formula & space group & case & theory & remark & result \\
\hline
zinc-blende GeSi & F-43m & Cr on Si's site, ordered model, neutral, 2 unpaired electrons & PBEsol & from a small supercell, whose images affect the defect strongly & direction-independent on-site spring constant k of chromium 10.9 eV/Å² \\
cubic BAs & - & interstitial chromium atom ($\mathrm{Cr_{i}}$), neutral charge state & PBEsol & from a small supercell, whose images affect the defect strongly & direction-independent on-site spring constant k of chromium 19.0 eV/Å² \\
α-Al$_2$O$_3$ & - & chromium dopant on an aluminum site (CrAl), neutral defect with 3 unpaired electrons & PBEsol & - & smallest eigenvalue of the on-site force-constant matrix of Cr 26.1 eV/Å²; middle eigenvalue of the on-site force-constant matrix of Cr 28.4 eV/Å²; on-site force constant of Cr along the stiffest direction 28.4 eV/Å² \\
zinc-blende BP & F-43m & interstitial Cr, neutral & HSE06 & from a small supercell, whose images affect the defect strongly & direction-independent on-site spring constant k of chromium 26.2 eV/Å² \\